a shorted capacitor of polar (Pca21) Hf0.5Zr0.5O2 (001) between Ti-ended TiN(111) electrodes, 8 cation planes thick, ordered alloy, rock-salt TiN strained to fit the film, single domain, polarization counted from cubic fluorite, with Al in place of all the outermost cations and 1/2 O removed for each outermost cation at its top interface, polarized away from the top interface, at the interface that the polarization points away from; r²SCAN+rVV10 (remark: not checked against measurements; the film became distorted at an interface; the film reconstructed here); vertical distance between the outermost film cations and the electrode's surface plane 2.70 Å; electrode rumpling (first atomic layer) 0.21 Å; Q_Bader/A of the electrode's nearer half 5.58 e/nm²; mean Bader charge q_Bader of the film's outermost O -1.52 e; maximum height of the film's O atoms above its outermost cation plane 1.56 Å
a shorted capacitor of wurtzite Al0.67Sc0.33N (0001) between Ti-ended TiN(111) electrodes, 8 cation planes thick, ordered alloy with zigzag chains of the rarer cation, rock-salt TiN strained to fit the film, single domain, with Y in place of all the outermost cations at its top interface, polarized away from the top interface, at the interface that the polarization points away from; r²SCAN+rVV10 (remark: not checked against measurements; the electrode is strained by up to 5.6%; the film reconstructed here); vertical distance between the outermost film cations and the electrode's surface plane 2.86 Å; electrode rumpling (first atomic layer) 0.04 Å; Q_Bader/A of the electrode's nearer half 8.94 e/nm²; mean Bader charge q_Bader of the film's outermost N -1.86 e; maximum height of the film's N atoms above its outermost cation plane 1.49 Å
tetragonal P4mm BaTiO3(001) ferroelectric capacitor with Pt(001) electrodes under short-circuit boundary conditions, 17 cation planes thick, ending in BaO, fcc Pt strained to fit the film, abrupt single-domain model, with La in place of all the outermost cations at its top interface, polarized away from the top interface, at the interface that the polarization points toward; r²SCAN+rVV10 (remark: not checked against measurements); vertical distance between the outermost film cations and the electrode's surface plane 3.14 Å; electrode rumpling (first atomic layer) 0.07 Å; Q_Bader/A of the electrode's nearer half -1.67 e/nm²; mean Bader charge q_Bader of the film's outermost O -1.23 e; maximum height of the film's O atoms above its outermost cation plane -0.16 Å
slab of Pca2_1 Hf0.5Zr0.5O2(111) in contact on both sides with the (111) surface of short-circuited rhodium electrodes, 6 cation planes thick, ordered alloy, fcc Rh strained to fit the film, abrupt single-domain model, polarization counted from cubic fluorite, with 1 O added for each outermost cation at its top interface, polarized toward the top interface, at the interface that the polarization points toward; r²SCAN+rVV10 (remark: not checked against measurements); vertical distance between the outermost film cations and the electrode's surface plane 3.46 Å; electrode rumpling (first atomic layer) 0.35 Å; Q_Bader/A of the electrode's nearer half 5.90 e/nm²; mean Bader charge q_Bader of the film's outermost O -1.10 e; maximum height of the film's O atoms above its outermost cation plane 2.27 Å